| Crystal | Symmetry | System | Theory | Remark | Result |
|---|---|---|---|---|---|
| Mo<sub>7</sub>W<sub>5</sub> | P2/m | +1% biaxial strain in the (001) plane | PBEsol | - | strain energy 4.299 meV/atom; half-trace of the in-plane stress tensor (compression negative) 4.811 GPa |
| O3-ScNaO<sub>2</sub> | R-3m | +6.75% shear strain between [0001] and [1-100] | PET-OMat-S (machine-learned potential) | - | strain energy 8.127 meV/atom; shear stress τ 3.407 GPa |
| beta-BeO | - | +2% biaxial strain in the (100) plane | PET-MAD-S 1.6+D3(BJ) (machine-learned potential) | - | strain energy 7.426 meV/atom; half-trace of the in-plane stress tensor (compression negative) 8.386 GPa |
| Zr5Ru4In | P4/mmm | -1.2% uniaxial strain along [100] | HSE06 | - | strain energy 2.605 meV/atom; uniaxial normal stress (compression negative) -3.489 GPa |
| Nb<sub>2</sub>C | P-3m1 | +1.5% biaxial strain in the (10-10) plane | MACE-MPA-0 (machine-learned potential) | - | strain energy 5.798 meV/atom; half-trace of the in-plane stress tensor (compression negative) 3.904 GPa |
| Li<sub>2</sub>Si<sub>3</sub>O<sub>7</sub> | Pbcm | -0.8% uniaxial strain along [100] | r2SCAN | - | strain energy 0.214 meV/atom; uniaxial normal stress (compression negative) -0.717 GPa |
| CrLiKO<sub>4</sub> | I-4 | +2% biaxial strain in the (001) plane, other dimensions held | PET-MAD-S 1.6 (machine-learned potential) | - | strain energy 2.911 meV/atom; half-trace of the in-plane stress tensor (compression negative) 1.288 GPa |
| Zn<sub>7</sub>Ru | Fm-3m | +1% uniaxial strain along [001] | r2SCAN | doubtful | strain energy 0.496 meV/atom |
| ZrIn<sub>4</sub>Te<sub>4</sub> | P-1 | +2% uniaxial strain along [001] | N12 | - | strain energy 1.247 meV/atom; uniaxial normal stress (compression negative) 0.704 GPa |
| VLi<sub>3</sub>O<sub>4</sub> | P2/c | -3% uniaxial strain along [010], other dimensions held | PET-MAD-S 1.6+D3(BJ) (machine-learned potential) | - | strain energy 4.841 meV/atom; uniaxial normal stress (compression negative) -6.691 GPa |
| Ni<sub>9</sub>Co<sub>2</sub>As | P4/mmm | -2.4% biaxial strain in the (001) plane, other dimensions held | PBEsol | doubtful | strain energy 20.59 meV/atom |
| Sn<sub>4</sub>Ge<sub>5</sub>Si<sub>5</sub> | R3m | +1% biaxial strain in the (0001) plane | r2SCAN | - | strain energy 2.184 meV/atom; half-trace of the in-plane stress tensor (compression negative) 1.492 GPa |